Computed values

Ge1 Mg4 Mn4 Si1 Sn2 in Imm2 | hybrid DFT (HSE06) | net magnetization 1.4 μB per atom
LiZnSb in F-43m | DFT-LDA | cell volume per atom 20 Å³ per atom